DFT results

At the ωB97M-V/C-PCM//B3LYP-D4 level, H3PO4-induced splitting of Si(OH)3-OSi(OH)3 (SiO2 model cluster) at its Si–O bond under aqueous conditions (6 additional explicit water molecules, 1 M etchant, associative mechanism) (remark: this method missed its lab check) shows a Gibbs free energy of the reactant complex relative to the separated reactants at 25 °C of 3.4 kJ/mol, a free energy of the Si–O bond-forming transition state TS1 relative to the isolated reactants at 25 °C of 63.3 kJ/mol, a Gibbs free energy of the intermediate (adduct) relative to the separated reactants at 25 °C of 55.2 kJ/mol, a Gibbs free energy of TS2 (Si–O bond cleavage with H transfer) relative to the separated reactants at 25 °C of 72.7 kJ/mol and a Gibbs free energy change from the separated reactants to the product complex at 25 °C of 26.4 kJ/mol.
According to DFT-r2SCAN, a boron-on-gallium substitution adjacent to an aluminum-on-gallium substitution in α-GaN (charge +1, Cs symmetry, local vibrational mode: the highest of 10 found about its light atoms) (remark: further local modes may be missing) has an isotopic shift Δν in the harmonic approximation (¹⁰B relative to ¹¹B at the B atom of the defect) of 30.5 cm⁻¹.
According to LAK on r2SCAN geometries, an In atom (bonded to 5 O; to 6 O without the defect; 3.72 Å from the defect) at an O vacancy with one H 2.0 Å away (charge -1; as H on metal; the missing O was bonded to 3 In; the metals nearest to the vacant site are In at 1.7 Å, In at 1.7 Å, In at 2.2 Å, Ga at 3.6 Å and Ga at 3.6 Å) in amorphous In-Ga-Zn oxide (In:Ga:Zn = 3:1:2) (remark: such values missed their lab check, which had only other elements; a learned potential made the glass; metals trap two of the electrons, and in HSE06 such forms are almost never as stable as charge +1) has a C_Q(¹¹⁵In) of -333 MHz.
According to DFT-HSE06, isolated Au adatom on an unsupported WSi2N4 monolayer (remark: not checked against measurements) has a formation energy of the neutral defect relative to bulk fcc Au of 2.86 eV.
At the DFT-r2SCAN level, an O atom (bonded to 3 Ga; 2.52 Å from the defect) at interstitial H (charge -1; as H on metal; nearest metals Ga at 1.7 Å, Ga at 1.8 Å, Ga at 2.8 Å, Ga at 3.0 Å and Ga at 3.6 Å) in amorphous Ga-Zn mixed oxide with a molar Ga-to-Zn ratio of 5:1 (remark: such values missed their lab check; a learned potential made the glass; usually not the lowest form at this charge; includes a lasting rearrangement of the glass) shows a ¹⁷O NMR quadrupolar coupling parameter C_Q of 5.25 MHz and a ηQ of 0.28.
At the DFT-r2SCAN level, a Si vacancy near the interface of Si3N4 on Si(001) (5.4 Å into the Si from interface 1, at a site bonded to 4 Si) (remark: one site in one model; the same calculation in HSE06 missed its lab check) shows a (0/-1) charge transition level above the Si VBM of 0.69 eV.
According to r2SCAN ΔSCF on r2SCAN+rVV10 geometries, a C atom (bonded to 2 F and C, and to Ta of the surface; C-F 1.37 to 1.47 Å, C-C 1.51 Å, C-surface Ta 2.28 Å) of intact adsorbed hexafluorobutadiene on clean, distorted cubic TaN(100) surface (adsorbate coverage of 0.65 per nm²) (remark: not checked against measurements; the thin slab distorts; the surface is metastable, as it has a lower form; the slab is probably too thin, so it may be 0.4 eV off; at best metastable, as a reacted form is lower) has a C 1s binding energy shift with respect to C bound to 2 F and another C in gaseous C4F6 (adsorbate-free surface's work function added) of -4.51 eV, an initial-state contribution to the C 1s core-level shift relative to C bonded to 2 F and C in gas-phase C4F6 (work function of the adsorbate-free surface added) of -1.80 eV and a final-state part of ΔBE(C 1s) vs. C bonded to 2 F and C in C4F6(g) (work function Φ of the adsorbate-free surface added) of -2.71 eV.
According to LAK on r2SCAN geometries, a Ga atom (bonded to 5 O at 1.86 to 2.06 Å) in amorphous In-Ga oxide (In:Ga = 1:5) (defect-free, quenched sample 6) (remark: such values missed their lab check; a learned potential made the glass) has a ⁷¹Ga QCC (C_Q) of 10.7 MHz.
According to HSE06 ΔSCF on r2SCAN+rVV10 geometries, a Si atom (bonded to N and 3 C) of intact adsorbed SiMe3(NMe2) on clean InP(110) (adsorbate coverage of 0.68 per nm²) (remark: its lab check passed, but had no case like this) has a Si 2p3/2 binding energy (referenced to the vacuum level of the adsorbate-free surface, calibrated to one measured line) of 106.08 eV.
At the HSE06-D3(BJ)//r2SCAN+rVV10 with a ωB97M-V cluster correction level, the etch step (*N)2SiF2 + H2O(g) → (*N)SiF2(OH) + *NH (H2O breaking the Si-N back bond; once the site has reacted with 1 HF; the site also has a dative bond to *NH2) on F/NH-terminated β-Si3N4(0001) (6.0 F/nm², 6.0 NH/nm²) (computational cell spanning 1.50 nm² in the surface plane) (remark: not checked against measurements; other bonds change too) shows an energy change on forming the product from the separated reactants of -1.09 eV.
At the DFT-r2SCAN level, a suspended 0.74 nm diameter [0001]-oriented nanowire of hexagonal Re (P6_3/mmc) (13 atoms/cell) (remark: this method missed its lab check on elements' work functions; magnetic here, unlike the bulk, perhaps spuriously) shows a work function of 4.43 eV.
According to rev-vdW-DF2, AbA AbA-stacked MoSSe bilayer with the lower layer ordered S-Mo-Se and the upper layer Se-Mo-S, from the bottom (biaxial strain of +4%, stacking sequence read from the bottom up, capital letters denote anions) (remark: not checked against measurements; sensitive to the choice of valence shells) has a relative stacking energy (AbA BcB set to zero) of 80.65 meV per unit cell and an interlayer distance between facing atomic planes of 3.800 angstrom.